Formula	System	Functional	Remark	Segregation-induced change in GB specific resistance [fΩ m²]	Specific resistance [fΩ m²]	Mean electron reflection probability [%]	Landauer–Büttiker conductance per unit area [×10¹⁵ S/m²]
Ni-doped Σ7 (321)[-111] symmetric tilt grain boundary of fcc Rh	substitutional (Rh replaced), solute loading 3.7 atoms per nm²	r2SCAN + Landauer transport	this method missed its lab check on pure metals' clean boundaries; what a magnetic solute adds depends strongly on the functional; the functionals differ on the solute's moment; may not be converged	-0.043	0.461	51.6	1.119
B at the grain boundary of a Σ13 (510)[001] symmetric tilt bicrystal of bcc W	interstitial solute, areal density 3.91 nm⁻²	r2SCAN + Landauer transport	this method missed its lab check on pure metals' clean boundaries; may not be converged	0.23	1.02	47.2	0.4638